According to r2SCAN+rVV10, copper chromium sulfide (Cu2CrS4) (I-42m) (at 4 GPa) has a lowest optical phonon at the zone centre (negative if imaginary) of 100.2 cm⁻¹.
According to DFT-LDA, niobium tin sulfide (NbSn3S8) (P-3m1) has a density of states within about 0.4 eV of the Fermi level of 0.305 states/eV per atom.
According to DFT (PBEsol), Mg2HfZrAu4 intermetallic (P4/mmm) has a volume of 18.2 Å³/atom.
According to vdW-DF3-opt2, ZrTe2 (zirconium ditelluride) (R-3m) (-1.2% uniaxial strain along [11-20]) has a density of states within about 0.2 eV of the Fermi level of 0.322 states/eV per atom, a mean Fermi velocity of 5.279 10⁵ m/s, an energy relative to the unstrained cell of 0.781 meV/atom and a uniaxial stress, positive in tension of -0.738 GPa.
At the DFT (PBEsol) level, SnMgBeSiP4 (I-4) shows an elastic Debye temperature of 428.3 K.
At the r2SCAN+rVV10 level, Sn4Fe2Ir2CaSr (C222) (remark: not the ground state) shows a volume of 21.8 Å³/atom.
According to MACE-MPA-0 (machine-learned potential), SnCdSeO6 (P312) has a shear modulus (Hill average) of 41.62 GPa, a Young's modulus (Hill average) of 110.7 GPa, an elastic constant C11 of 226.8 GPa, an elastic constant C12 of 118.8 GPa, an elastic constant C13 of 56.98 GPa and an elastic constant C33 of 125.5 GPa.
At the DFT (r2SCAN) level, Sr2AuP (R3m) shows a formation energy of -1.01 eV/atom.
According to optB88-vdW, Y2GeSi2 (Immm) has a volume of 20.9 Å³/atom.
According to DFT (r2SCAN), La2Co4Sb3As (Amm2) has a calculated band gap of 0.00 eV.
According to EAM (force field), Ta6AgPd3 intermetallic (Amm2) has a shear modulus (Hill average) of 49.09 GPa, a Young's modulus (Hill average) of 133.4 GPa, a Poisson's ratio (Hill average) of 0.358, a longitudinal speed of sound in a polycrystal of 3.941 km/s, a transverse speed of sound in a polycrystal of 1.852 km/s and an elastic Debye temperature of 238.8 K.
At the PBEsol+D3(BJ) level, sodium lithium oxide (Na2LiO3) (Cm) (remark: doubtful: it includes the strain energy of another functional's geometry) shows a formation energy of -1.21 eV/atom.